{"compound": "chalcopyrite magnesium germanium diarsenide", "system": "compare: mixture", "method": "PBEsol", "DFT energy gap at the PBEsol level [eV]": 0.69}
{"compound": "SrCu2O2", "space_group": "I41/amd", "system": "compare: mixture", "method": "PBEsol", "DFT energy gap at the PBEsol level [eV]": 1.73, "experiment": "band gap = 3.3 eV (tetragonal, direct)"}